[PBEsol on HSE06 geometries] monoclinic HfO2, Ru_Hf, charge -3, spin 1/2, about C1 symmetry, nucleus: Ru with 4 O at 2.02 to 2.13 Å and 1 Hf at 2.67 Å, part of the defect and with the most spin (remark: not checked against measurements; this charge is never the stable one): quadrupole coupling eQVzz/h of ¹⁰¹Ru = -156 MHz